Simulation summary

* Sr2Au4Zn3Ga (P-4m2): r2SCAN density of states within about 0.4 eV of the Fermi energy 0.396 states/eV per atom